| formula | space group | theory | remark | highest zone-center phonon frequency [cm-1] |
|---|---|---|---|---|
| Zn4Ca3BaGe4 | C2/m, No. 12 | PBEsol | without LO-TO splitting | 235 |
| AlGa2In3N6 | Pmm2, No. 25 | PBEsol | without LO-TO splitting | 687 |